* Rh(CH2CHCH2)2(CH2CHCH)/Rh(100): rev-vdW-DF2 (remark: a bond is so stretched that an adsorbate may be little more than its pieces; some starts fell apart, so it may be short-lived) shortest bond from adsorbate Rh to surface Rh 2.58 Å, shortest bond from adsorbate C to surface Rh 2.04 Å, longest C-C bond length within the adsorbate 1.47 Å, longest Rh-C bond length within the adsorbate 2.10 Å